compound, symmetry, case, method, result
ordered ZnS0.5Se0.25Te0.25, "P-4m2, #115", "neutral sulfur vacancy, supercell size: 32 atoms, reference: pure elements", DFT-PBEsol, ΔEf 3.47 eV
CsK2At3, "P-3m1, #164", -, DFT (r2SCAN), cell volume per atom 52.7 A^3/atom